Computed values

optB88-vdW//rev-vdW-DF2 predicts that the reaction SiCl2CH3* → SiClCH3* + Cl* on Ru(0001) (remark: the same calculation in rev-vdW-DF2 missed its lab check) has a forward activation barrier from the adsorbed reactant of 0.14 eV.

optB88-vdW//rev-vdW-DF2 gives the reaction N2* → 2 N* on Rh(111) precovered with 4.0 NH per nm² (1.01 nm² cell) (remark: the same calculation in rev-vdW-DF2 missed its lab check on clean surfaces' barriers) a forward activation barrier from the adsorbed reactant of 2.55 eV, an ETS − E(separately adsorbed products) of 2.59 eV, an ETS − E(gas-phase reactant) of 2.00 eV and a change in transition-state energy from the clean surface, with both energies relative to the gas of 0.29 eV.

r²SCAN+rVV10//rev-vdW-DF2 predicts that OH_ads → H_ads + O_ads on NiAl(110), Al/Ni-terminated (remark: the same calculation in rev-vdW-DF2 missed its lab check) has a forward activation barrier from the adsorbed reactant of 0.96 eV.

optB88-vdW//rev-vdW-DF2 predicts that CH3CH(CH)CH3(ads) → CH3CH(C)CH3(ads) + H(ads) on Al-terminated γ-TiAl(110) (remark: the same calculation in rev-vdW-DF2 missed its lab check) has a forward activation barrier from the adsorbed reactant of 0.41 eV.

r²SCAN+rVV10//rev-vdW-DF2 predicts that the reaction Mo(CH2CHCH2)4* → Mo(CH2CHCH2)3(CH2CHCH)* + H* on Mo(110) (remark: the same calculation in rev-vdW-DF2 missed its lab check; the barrier may be too low, as DFT didn't follow the whole path) has a forward activation barrier from the adsorbed reactant of 0.66 eV and an ETS − E(gas-phase reactant) of -2.29 eV.

r²SCAN+rVV10//rev-vdW-DF2 gives the SiCl3N(CH3)2* → N(CH3)2* + SiCl3* step on ruthenium/silicon-terminated CsCl-type RuSi(110) (remark: the same calculation in rev-vdW-DF2 missed its lab check; only an estimate, as no saddle converged) a forward activation barrier from the adsorbed reactant of 1.27 eV and an ETS − E(gas-phase reactant) of 0.37 eV.

RPBE//rev-vdW-DF2 predicts that loss of one I atom from adsorbed AlI2 to the surface, forming AlI* and I*, on Al-terminated Al3Ta(110) (remark: the top lies below the separated reactants or products) has a forward activation barrier from the adsorbed reactant of 0.35 eV.

r²SCAN+rVV10//rev-vdW-DF2 gives NH3* → NH2* + H* on EtCp-precovered Ir(111) (1.2 EtCp/nm²) (lateral cell area: 1.61 nm²) (remark: the same calculation in rev-vdW-DF2 missed its lab check on clean surfaces' barriers) a forward activation barrier from the adsorbed reactant of 1.28 eV and an ETS − E(separately adsorbed products) of 0.92 eV.

RPBE//rev-vdW-DF2 gives CHCHCHCHC* → CHCHCHCH* + C* on Si-terminated TiSi2(111) in the C54 structure (remark: the surface itself rearranges) a forward activation barrier from the adsorbed reactant of 1.31 eV.

r²SCAN+rVV10//rev-vdW-DF2 gives the reaction Al(Cp)* → Al* + (Cp)* on Al/Rh-terminated RhAl(110) (remark: the same calculation in rev-vdW-DF2 missed its lab check; DFT didn't follow the whole path) a forward activation barrier from the adsorbed reactant of 1.10 eV and an ETS − E(gas-phase reactant) of -2.50 eV.

r²SCAN+rVV10//rev-vdW-DF2 gives the reaction SiH2I2* → SiHI2* + H* on Ni/Si-terminated NiSi(010) (axes b < a < c) (remark: the same calculation in rev-vdW-DF2 missed its lab check) a forward activation barrier from the adsorbed reactant of 0.09 eV and an ETS − E(gas-phase reactant) of -1.39 eV.

rev-vdW-DF2 predicts that the reaction O2* → 2 O* on Ni-terminated δ-Ni2Si(100) (axes b < a < c) (remark: this method missed its lab check; it probably has a faster way to split) has a forward activation barrier from the adsorbed reactant of 0.11 eV and an ETS − E(gas-phase reactant) of -1.68 eV.